{"formula": "freestanding ZrO₂ membrane with (010) faces and 6 cation layers, derived from the centrosymmetric Pbcn polymorph", "case": "planes indexed using lattice constants 5.0, 5.6, 5.2 Å, after adsorption of 1 H₂O on each face of the 26 Å² cell", "xc": "LDA on r2SCAN+rVV10 geometries", "remark": "not checked against measurements", "energy of the parent bulk crystal relative to the bulk monoclinic (P21/c) phase [meV per cation]": 198.1}
{"formula": "reaction Ti(N(CH3)2)3(Cp)* → Ti(cyclo[CCHCHCHCH])(N(CH3)2)3* + H* on N/Ti-terminated TiN(100)", "xc": "optB88-vdW//rev-vdW-DF2", "remark": "this method puts whole depositions too far uphill", "reaction energy at infinite separation of the adsorbed species [eV]": -0.63}
{"formula": "reaction Co(tmeda)Cl2* → CoCl2* + tmeda* on Si-terminated CoSi2(111)", "case": "tmeda: tetramethylethylenediamine", "xc": "rev-vdW-DF2", "transition-state Co–N bond length for the bond being broken [angstrom]": 3.26, "absolute value of the transition-state imaginary frequency, frozen slab [cm⁻¹]": 39, "net Bader charge of the adsorbate at the transition state [e]": -0.74, "zero-point energy contribution to the forward activation barrier [eV]": -0.04}
{"formula": "SiBr₂Cl₂ adsorbed at the Si-terminated ZrSi₂(021) surface, indexed with c < a < b", "xc": "RPBE//rev-vdW-DF2", "remark": "the same calculation in rev-vdW-DF2 missed its lab check", "E_ad (negative = bound) [eV]": 0.33, "formation energy w.r.t. HCl(g) + SiH₄(g) + HBr(g) + H₂(g) [eV]": -2.36}
{"formula": "hydroxylated m-HfO₂(1̄11) (2.3 terminal OH and 2.3 μ-OH per nm²)", "case": "band of the O-H stretch of hydrogen-bonded OH bonded to two Hf (the lower in wavenumber of 2 such; one mode per cell) at the reacting site after the step O-H* + MoOCl4 → O-MoOCl3* + HCl, A_cell = 1.3 nm²", "xc": "r2SCAN+rVV10", "remark": "such values missed their lab check in r2SCAN+rVV10; other bonds also changed, which the equation doesn't show; the product may have lower forms", "harmonic frequency [cm⁻¹]": 3398, "harmonic frequency of the deuterated isotopologue (D replacing H) [cm⁻¹]": 2476}
{"formula": "reaction Ir(cod)(Cp)* → Ir(cyclo[CCHCHCHCH])(cod)* + H* on Ir(111) precovered with 1.2 (Cp) per nm²", "case": "1.61 nm² cell, cod: 1,5-cyclooctadiene", "xc": "r2SCAN+rVV10//rev-vdW-DF2", "remark": "the same calculation in rev-vdW-DF2 missed its lab check on clean surfaces' barriers", "E_TS − E_IS, with the adsorbed reactant as initial state [eV]": 0.17}
{"formula": "CoSi", "sg": "P213", "case": "free-standing 1.75 nm thick (100) film, 32 atomic layers, both faces Co/Si-terminated and cut 0.87 Å above the next Co/Si layer, with 5.2 O atoms/nm² adsorbed in an ordered layer on the top face", "xc": "r²SCAN", "remark": "magnetic here, unlike the bulk, perhaps spuriously", "geometry-optimised interlayer separation (layers 1 and 2 from the top) [angstrom]": 0.005, "geometry-optimised interlayer separation (layers 2 and 3 from the top) [angstrom]": 0.416, "geometry-optimised interlayer separation (layers 3 and 4 from the top) [angstrom]": 0.511}
{"formula": "bixbyite In2O3", "sg": "Ia-3", "case": "Mo on In's site, charge +2, spin 1/2, on the In site with 6 O at a mean 2.19 Å, about C2 symmetry, nucleus: In with 6 O at 2.11 to 2.29 Å, 3.39 Å from the atom with the most spin, mean of 2 alike", "xc": "r2SCAN on HSE06 geometries", "remark": "the isotropic part lacks core polarization", "isotropic hyperfine coupling constant a_iso for ¹¹⁵In [MHz]": 274, "b(¹¹⁵In) (A∥ = a + 2b) [MHz]": 5.28}
{"formula": "interstitial H near the interface of HfO2/SiO2 on Si(110)", "case": "0.1 Å into the Si from interface 1, the upper (110) face of Si against SiO2, bonded to 1 O at charge +1, bonded to 1 Si at charge -1", "xc": "HISS", "remark": "one site in one model; a metastable level in HSE06; its rebonding leaves an atom further out short of a bond; the same calculation in HSE06 missed its lab check", "thermodynamic transition level ε(0/-1) relative to the Si valence band maximum [eV]": 1.23}
{"formula": "silicon-rich a-SiN:H ([H] = 13 at.%, cell composition Si₅₂N₅₆H₁₆)", "case": "reaction Si-Si + HCl → Si-Cl + H-Si of one molecule with one Si-Si bond, for a typical Si–Si bond of 2.28 Å, with 2 N and 2 Si neighbors on the attacked atom and 2 N and 2 Si on the leaving atom, whose other bonds make angles of 86°, 102° and 119° with this bond", "xc": "transition-state theory on r2SCAN+rVV10", "remark": "not checked against measurements; the glass is a bond-switching model; other bonds change too; the highest of 2 saddles; the attacked bond doesn't fully break; no tunnelling or back reaction", "pre-exponential factor including the ZPE term at 25 °C (log10 of the value in s⁻¹)": 14.0, "lg k at 400 °C (rate constant k in s⁻¹, reactant molecule already beside the bond)": 5.0, "base-10 logarithm of the per-bond reaction rate in s⁻¹ under equilibrium with the gas phase (p = 1 bar, T = 400 °C)": -4.7, "pre-exponential factor including the ZPE term at 400 °C (log10 of the value in s⁻¹)": 13.5, "lg k at 900 °C (rate constant k in s⁻¹, reactant molecule already beside the bond)": 8.4, "base-10 logarithm of the per-bond reaction rate in s⁻¹ under equilibrium with the gas phase (p = 1 bar, T = 900 °C)": -0.2}
{"formula": "α-cristobalite SiO2(101) with 4.9 single silanols per nm²", "case": "etch step F2(g) → F (near the surface, with no covalent bond to it) + F (on the site's own Si), with none of the surface's bonds parted, where F isn't free, but shares its unpaired electron with O, 2.1 Å away (the first reaction of F2 near the Si-O back bond of (*O)3SiF), 1.63 nm² cell", "xc": "rev-vdW-DF2//r2SCAN+rVV10", "remark": "not checked against measurements", "reactant adsorption energy before reaction (negative means binding) [eV]": -0.22}
{"formula": "clean (110) surface of InAs", "case": "reaction SiH3(NiPr2) → SiH3* + NiPr2* (dissociative adsorption), lateral cell area of 1.57 nm²", "xc": "transition-state theory on r2SCAN+rVV10", "remark": "this method missed its lab check on barriers; a lower path may exist", "log10 of the rate constant in s⁻¹ from the adsorbed state at 100 °C": -6.4, "log10 of the rate constant in s⁻¹ from the adsorbed state at 200 °C": -2.4, "log10 of the rate constant in s⁻¹ from the adsorbed state at 300 °C": 0.1, "log10 of the rate constant in s⁻¹ from the adsorbed state at 400 °C": 1.9}
{"formula": "quartz-type GeO₂", "case": "interstitial Br atom (Brᵢ), in the most stable geometry along its diffusion pathway", "xc": "r²SCAN", "remark": "a rival form or path lies close; not checked against measurements", "relaxation volume in charge state -1 with the Fermi level at the valence band maximum [Å³]": 44.4, "relaxation volume (charge state -1, electron reservoir at the CBM) [Å³]": 37.7}
{"formula": "the reaction CH3CHCH2* → CH3CCH2* + H* on Al-terminated Ni2Al3(10-11)", "xc": "harmonic transition-state theory on optB88-vdW//rev-vdW-DF2", "remark": "the same calculation in rev-vdW-DF2 missed its lab check on barriers", "log10 k_fwd (s⁻¹) at 200 °C": 1.5, "log10 k_fwd (s⁻¹) at 300 °C": 3.6, "log10 k_fwd (s⁻¹) at 400 °C": 5.0, "log10 of the reverse rate constant in s⁻¹ at 300 °C, per site at unit coverages": 5.9, "common logarithm of the reaction probability per molecule striking the surface from the gas at 300 °C": -0.2}
{"formula": "clean rutile SnO₂(110) slab", "case": "ordered monolayer of the thiol C12H10S (R-SH → RS* + H*, R = biphenyl-4-yl, H* on a surface anion), surface density 3.11 molecules per nm², 2 in each cell", "xc": "rev-vdW-DF2", "remark": "not checked against measurements; sensitive to the slab's thickness", "monolayer formation energy per molecule from the uncoated substrate and the vapor (negative values favorable) [eV]": -2.34, "grafting energy per unit area from the vapour onto the ungrafted surface (negative = favourable) [eV/nm²]": -7.3}
{"formula": "tetragonal Al₂SbAs", "sg": "P4̄m2, #115", "case": "interstitial Si atom (Siᵢ), alloy with an ordered atomic arrangement", "xc": "r2SCAN+rVV10 with HSE06 band edges", "remark": "a lower state may be missing; spin-orbit coupling matters here, and is left out", "(+2/0) level relative to the valence band maximum [eV]": 0.92, "(+2/0) level's depth below the conduction band minimum [eV]": 0.42}